Computed values

r²SCAN + Boltzmann transport with a constant mean free path gives low-temperature covellite (copper monosulfide) (r2SCAN-optimized geometry with lattice parameters a < b < c) (remark: this method missed its lab check; so anisotropic that a polycrystal's value can lie far from the mean) a single-band carrier concentration at 295 K from the absolute value of the mean R$_{H}$ of 1.32 ×10²² cm⁻³ and a μ$_{Hall}$/ℓ (T = 295 K, MFP ℓ in nm) of 2.16 cm² V⁻¹ s⁻¹.
PBEsol ΔSCF on r²SCAN+rVV10 geometries gives a C atom (in CH3O3S; bonded to 3 H and S) of reacted MeSO3H (split into CH3O3S (on Hf) and H (on O)) on a-HfO$_{2}$ functionalized with OH at 6.7 groups/nm² (areal coverage of 0.84 per square nanometer) (remark: not checked against measurements; one small patch, and a learned potential made the glass; other products may be lower) a C 1s binding energy shift with respect to C bound to 3 H and one S in gaseous methanesulfonic acid of -1.79 eV.
r²SCAN+rVV10 gives acetic acid adsorbed on fluorinated bixbyite In2O3(111), with 3.4 bridging F per nm² (coverage 0.56 × 10¹⁴ cm⁻², molecular state) an energy cost of deforming the surface to its adsorbed geometry of 0.23 eV, a molecular deformation energy on adsorption of 0.51 eV, an interaction energy between the deformed adsorbate and the deformed surface of -2.33 eV and a nonlocal correlation contribution to the adsorption energy (dispersion) of -0.25 eV.
r²SCAN+rVV10 predicts that an O atom (bonded to C, and to Zr of the surface) of intact adsorbed acetic acid on monoclinic ZrO$_{2}$(-111) hydroxylated to 4.5 bridged OH groups/nm² (areal coverage of 0.75 per square nanometer) (remark: at best metastable, as a reacted form is lower; a bond of the surface opens) has a bond distance R(O–C) of 1.24 angstrom, a bond length between adsorbate O and surface Zr of 2.22 angstrom and a height h above the top non-H atom of the adsorbate-free slab of 0.7 angstrom.
HSE06 on r²SCAN+rVV10 geometries gives Lu-substituted m-phase Hf$_{0.5}$Zr$_{0.5}$O$_{2}$ (P21/c) with a Lu cation fraction of 6.25% and a compensating O-vacancy fraction of 1.56% (in-plane lattice fixed to the polar phase's (001) plane at -2% biaxial strain, most stable orientation of this phase, one Hf$_{15}$Zr$_{15}$Lu$_{2}$O$_{63}$ special quasirandom structure) (remark: not checked against measurements) a calculated energy gap (counting any defect levels) of 5.08 eV.
r²SCAN+rVV10//rev-vdW-DF2 gives CH$_{3}$ adsorbed on the Al-terminated Al$_{3}$Ta(110) surface (remark: the same calculation in rev-vdW-DF2 missed its lab check on binding energies) a harmonic ΔG$_{ads}$ at 200 °C, 10 Pa of -0.79 eV, a harmonic ΔG$_{ads}$ at 300 °C, 10 Pa of -0.58 eV and a harmonic ΔG$_{ads}$ at 400 °C, 10 Pa of -0.36 eV.
rev-vdW-DF2 gives hfac adsorbed on Al-terminated θ-CuAl2(001) (hfac: hexafluoroacetylacetonate) (remark: the surface itself rearranges) a q$_{Bader}$(ads) of -3.96 e, a Δφ on adsorption at 1.83 nm² per adsorbate of 0.70 eV and a highest unscaled harmonic adsorbate frequency ω$_{max}$ of 2971 cm^-1.
ωB97M-V/SMD//B3LYP-D4 with 12 explicit outer waters gives the reaction of [SiO(OH)$_{3}$]⁻ with C$_{2}$H$_{6}$O$_{2}$ in water to give [SiO(C$_{2}$H$_{5}$O$_{2}$)(OH)$_{2}$]⁻ and H$_{2}$O (ligand, in any protonation state: ethylene glycol) (remark: not checked against measurements, and ωB97M-V/SMD's mean absolute error on binding constants is 1.8 log units) a base-10 logarithm of the equilibrium constant at 25 °C of 0.1 and a standard Gibbs free energy change for the reaction at 25 °C of -0.7 kJ mol⁻¹.